DFT results

With LDA, we obtain for LiVPtHg in No. 216 (on the lattice of LiVPtZn) a bulk modulus of 291 GPa.
Calculations on Ir2Ni4Ga2C in No. 123 with MACE-MPA-0 (machine-learned potential) yield a bulk modulus of 191 GPa.
Calculations on Cu2MgSiSSe3 in No. 8 with PET-OMat-S (machine-learned potential) yield a bulk modulus of 64 GPa.
With PBEsol, we obtain for V2Pt3 in No. 63 a bulk modulus of 264 GPa.
With SevenNet-0 (machine-learned potential), we obtain for Sc2Pt6B in Fm-3m a bulk modulus of 228 GPa.
Calculations on PbSi5Ge6 in No. 156 with PET-OMat-S (machine-learned potential) yield a bulk modulus of 62 GPa.
Calculations on Ca2HfSc3Ir4 in No. 21 with MACE-MPA-0 (machine-learned potential) yield a bulk modulus of 87 GPa.
With r2SCAN, we obtain for Ba2CaTe3 in No. 164 a bulk modulus of 33 GPa.
Calculations on Y3Li4Ge4 in No. 71 (on the lattice of Y3Cu4Ge4) with MACE-MPA-0 (machine-learned potential) yield a bulk modulus of 83 GPa.
Calculations on Ba5AgZn4 in No. 123 with PBEsol yield a bulk modulus of 25 GPa.
With PET-OMat-S (machine-learned potential), we obtain for HfTaCr2C4 in No. 166 a bulk modulus of 214 GPa.
With PBEsol, we obtain for ordered Cd0.4Hg0.4Zn0.2Te in No. 119 (remark: doubtful: differences from other cells or methods may come from unequal k-meshes, smearings or other settings) a bulk modulus of 43 GPa.